{"formula": "Al2In3PAs4", "sg": "Imm2, No. 44", "case": "(100) surface, 6.2-Å-thick slab", "xc": "DFT-HSE06", "computed smallest direct gap [eV]": 1.275}
{"formula": "SnZn2Mg2SiO8", "sg": "C2/m, No. 12", "xc": "AM05", "remark": "doubtful: it includes the strain energy of another functional's geometry", "heat of formation [eV/atom]": -2.07}
{"formula": "cobalt hafnium silicide (Co2Hf3Si4)", "sg": "C2/m, No. 12", "case": "(110) surface, 7.1-Å-thick slab", "xc": "DFT-PBEsol", "surface energy per unit area [J m-2]": 2.23}
{"formula": "Al3P2As", "sg": "P3m1", "xc": "SCAN", "computed maximum bandgap in the neighbourhood of the Fermi energy [eV]": 1.673, "computed energy gap between occupied and unoccupied states [eV]": 1.673}
{"formula": "tin telluride (Sn5Te6)", "sg": "C2/m, No. 12", "case": "P atom occupying a Te lattice site (P_Te) (site 1 of 2), 1-in-18 replacement", "xc": "DFT-r2SCAN", "density of states N(E) averaged over approximately E_F ± 0.4 eV [states/eV per atom]": 0.476}
{"formula": "Cu4Te2S", "sg": "P2_1/m, No. 11", "xc": "vdW-DF-cx", "density of states N(E) averaged over approximately E_F ± 0.4 eV [states/eV per atom]": 0.477}
{"formula": "In7N2PAs4", "sg": "Imm2", "case": "neutral N vacancy (site 1 of 2), 28-atom cell", "xc": "DFT-r2SCAN", "average outward displacement of the defect's nearest neighbors [Å]": 0.168, "largest displacement magnitude among host-lattice atoms [Å]": 0.963}
{"formula": "Zr2Ti3Ni2 intermetallic", "sg": "C2/m, No. 12", "case": "(010) surface, 9.7-Å-thick slab", "xc": "DFT-PBEsol", "surface energy per unit area [J m-2]": 2.13}
{"formula": "orthorhombic SiAs2", "case": "sheet, 2-layer-thick film", "xc": "r2SCAN+D3(BJ)", "electron affinity [eV]": 3.90}
{"formula": "scandium silicide (Sc5Si3)", "sg": "P6_3/mcm, No. 193", "case": "Mg atom occupying a Sc lattice site (Mg_Sc) (15-fold site), 1-in-20 replacement", "xc": "DFT-HSE06", "substitution energy [eV]": 1.22}
{"formula": "CdRb2F2Cl2", "case": "(100) film, film thickness ~9 Å, plane indexed on the ordered lattice, Cu replacing the outermost Cd atoms", "xc": "DFT-HSE06", "ionization potential [eV]": 7.02}
{"formula": "La5Ir2", "sg": "C2/c", "case": "(001) surface, 3.6 Å film", "xc": "DFT-r2SCAN", "density of states N(E) averaged over approximately E_F ± 0.2 eV [states/eV per atom]": 1.226}
{"formula": "PbFCl-type CaHCl", "case": "neutral vacant Cl site (Va_Cl), 48-atom simulation cell", "xc": "DFT-HSE06", "computed maximum bandgap in the neighbourhood of the Fermi energy [eV]": 3.260, "computed energy gap between occupied and unoccupied states [eV]": 1.339, "total magnetic moment per cell [μ_B]": 1, "largest local spin magnetic moment μ_spin [μ_B]": 0.026}
{"formula": "ordered Ta0.5Nb0.5W3", "sg": "P4/mmm, No. 123", "case": "neutral vacant Nb site (Va_Nb), 32-atom simulation cell", "xc": "DFT-r2SCAN", "average outward displacement of the defect's nearest neighbors [Å]": -0.052, "largest displacement magnitude among host-lattice atoms [Å]": 0.052}
{"formula": "barium manganese germanide (BaMn2Ge2)", "sg": "I4/mmm, No. 139", "case": "(101) surface, 7.7-Å-thick slab", "xc": "DFT-PBEsol", "total magnetic moment per atom [μB/atom]": 0.85}
{"formula": "rock-salt HfN", "sg": "Fm-3m, No. 225", "case": "As atom occupying a N lattice site (As_N), 1-in-27 replacement", "xc": "r2SCAN+SOC", "substitution energy [eV]": 5.22}
{"formula": "Pb5SSe4", "sg": "I4/m", "case": "Ge substituting for Pb (next to 2 S and 4 Se), 1 in 15", "xc": "DFT-HSE06", "computed maximum bandgap in the neighbourhood of the Fermi energy [eV]": 0.785, "computed energy gap between occupied and unoccupied states [eV]": 0.785}
{"formula": "VCoGe", "sg": "Pnma", "xc": "HSE12s", "computed bandgap energy [eV]": 0.00}
{"formula": "V5Al4 intermetallic", "sg": "I4/mmm, No. 139", "case": "(110) surface, 18.4-Å-thick slab", "xc": "DFT-PBEsol", "density of states N(E) averaged over approximately E_F ± 0.2 eV [states/eV per atom]": 0.685}
{"formula": "calcium tin sulfide (CaSnS2)", "sg": "P4/nmm, No. 129", "case": "(001) surface, 11.4-Å-thick slab", "xc": "DFT-HSE06", "ionization potential [eV]": 4.42}
{"formula": "barium silver vanadium telluride (BaAgVTe3)", "sg": "P2_1/m, No. 11", "case": "(100) surface, 7.8-Å-thick slab", "xc": "DFT-r2SCAN", "total magnetic moment per atom [μB/atom]": 0.33}
{"formula": "SnC5Si2", "sg": "I-4", "xc": "DFT-HSE06", "computed bandgap energy [eV]": 1.78}
{"formula": "CoNi intermetallic", "case": "(001) film, thickness ≈ 8 Å, indexed as {10-11} in the underlying hexagonal cell, Fe substituted for the outermost Co", "xc": "DFT-PBEsol", "total magnetic moment per atom [μB/atom]": 1.44}
{"formula": "Cu3AsS4", "sg": "I-42m, No. 121", "case": "Rh atom occupying an As lattice site (Rh_As), 1-in-4 replacement", "xc": "DFT-r2SCAN", "substitution energy [eV]": -0.37}